1. NaAu3ZrTe4 (Imm2): vdW-DF3-opt2 energy relative to the P-43m ordering 57.79 meV atom⁻¹